AlInSc (11-20) (P-6m2, #187), d_slab = 13.9 Å; DFT (r2SCAN); γ_surf 0.94 J/m²